DFT results

Crystal & Symmetry & Method & Remark & Result \\
\hline
Na2PaHfTe4 & P2/m, no. 10 & HSE06 & - & calculated band gap Eg 0.00 eV \\
Ba2CuTeO6 & I4/mmm, no. 139 & r2SCAN & - & electron effective mass mn* (density of states) 5.7 m0; CB effective density of states at 300 K 3.4e+20 cm⁻³; gap to the next-higher conduction band in the same spin channel 1.87 eV; hole eff. mass 1.6 m0; mh* (DOS) 1.7 m0; valence-band effective DOS at 300 K 5.5e+19 cm⁻³ \\
Rh6In2N & Fm-3m & r2SCAN & - & shortest Rh–N bond length 2.03 Å; shortest Rh–In bond length 2.83 Å \\
C15H12O5 & P-1, no. 2 & r²SCAN+rVV10 & - & effective electron mass along a direction 13° from [010] 2.2 m0; electron effective mass at 13° from the a axis 3.1 m0 \\
CuNi2Mn3(PO4)6 & P1 & r²SCAN+U & - & shortest P–O bond length 1.50 Å; shortest Mn–O bond length 1.84 Å; shortest Cu–O bond length 1.91 Å; shortest Ni–O bond length 2.05 Å \\
Ca2FeCoB2 & P-4m2, no. 115 & r²SCAN+rVV10 & metallic, and in good metals electrons carry most of the heat & B/G ratio 1.53; speed of sound (longitudinal) 5.46 km/s; sound velocity vT (shear mode) 3.22 km/s; mean sound velocity vm 3.57 km/s; Debye characteristic temperature 410 K; minimum lattice thermal conductivity 0.99 W/(m K) \\
Fr3Al2H9 & P63/mmc, no. 194 & r²SCAN shifted to the HSE06 gap & - & lowest photon energy with direct absorption coefficient α_dir ≥ 1 μm⁻¹ 4.81 eV; calculated excess of the optical onset over the energy gap 0.76 eV; lowest photon energy with direct absorption coefficient α_dir ≥ 10 μm⁻¹ 5.32 eV; direct absorption coefficient at 589 nm 0.00 per μm; ideal solar cell efficiency η (thickness L = 0.5 μm, direct absorption) 0.0 % \\
NbPd4Zn5 & P4/mmm, no. 123 & r2SCAN & - & Fermi-level DOS projected onto Nb 4d orbitals (per eV per Nb atom) 1.01; Fermi-level DOS projected onto Pd 4d orbitals (per eV per Pd atom) 0.13; Fermi-level DOS projected onto Zn 3d orbitals (per eV per Zn atom) 0.009 \\
Ba2SiPo2S2 & P21/m, no. 11 & r²SCAN+rVV10 & - & electron mass parallel to the c-axis 0.19 m0; electron effective mass m* parallel to the reciprocal axis a* 0.83 m0; me*[010] 1.2 m0 \\
Ru3Rh & P63/mmc, no. 194 & r2SCAN & - & modulus of rigidity (G) 179 GPa; E 455 GPa; negative ratio of transverse to axial strain 0.27; crystallographic density Dx 12.5 g/cm³; modulus of hydrostatic compression 327 GPa; Ranganathan–Ostoja-Starzewski anisotropy index 0.11 \\
LaTiSb2 & P4/nmm & r²SCAN+rVV10 & - & n(Sb 5s) per atom summed over filled states 1.6; normalized first moment of the occupied Sb 5s projected density of states about EF -9.63 eV; n(Sb 5p) per atom summed over filled states 3.5; normalized first moment of the occupied Sb 5p projected density of states about EF -3.00 eV \\
CaRuO3 & R-3c & r2SCAN & - & Fermi-level DOS projected onto Ca 3d orbitals (per eV per Ca atom) 0.027; Fermi-level DOS projected onto Ru 4d orbitals (per eV per Ru atom) 1.13; Fermi-level DOS projected onto O 2p orbitals (per eV per O atom) 0.15 \\
TlSrSeI & R3m & r²SCAN+rVV10 shifted to the HSE06 gap & - & n(0) 2.28; ε_inf 5.20; index of refraction at 589 nm 2.43; long-wavelength birefringence 0.038; optical birefringence at 589 nm 0.047; Abbe coefficient 12 \\
Na2NiBr4 & Cmmm, no. 65 & r²SCAN+U+rVV10 & - & separation of the two highest valence bands in the VBM spin channel 0.09 eV \\
CaV3O(PO4)3 & P21 & r²SCAN+U & - & crystallographic density Dx 3.41 g/cm³ \\
K2LiUSe4 & P2/m, no. 10 & r²SCAN+rVV10 & - & average K Bader charge 0.79 e; average Li Bader charge 0.91 e; average U Bader charge 2.02 e; average Se Bader charge -1.13 e \\
Mg5HgBr12 & C2/m & r²SCAN+rVV10 & - & volume per atom 27.1 Å³/atom \\
Dy5NiPb3 & P63/mcm, no. 193 & r2SCAN & - & n(Pb 6p) per atom summed over filled states 3.1; normalized first moment of the occupied Pb 6p projected density of states about EF -2.14 eV \\
K2NaGa3F12 & R-3m, no. 166 & r²SCAN+SOC & - & spin-orbit-induced spin splitting in the valence band 0.00 meV; linear spin-splitting coefficient for holes 0.00 eV Å; spin-orbit-induced spin splitting in the conduction band 0.00 meV; linear spin-splitting coefficient of the conduction band 0.00 eV Å \\
CaLaFeWO6 & P1, no. 1 & r²SCAN+U & - & magnetic moment 0.00 μB per atom \\
Y5Pt2Ag & I4/mcm, no. 140 & r2SCAN & - & net spin moment with SOC 0.48 μB per formula unit \\
Cs3K2AgBi2 & R-3m & r²SCAN+rVV10 & - & effective mass of electrons 0.18 m0 \\
SrRu4B4 & P42/n, no. 86 & r2SCAN & - & E_f -0.37 eV atom⁻¹ \\
Ba3SnGe2O8 & P-3m1, no. 164 & HSE06 & - & calculated band gap Eg 3.47 eV \\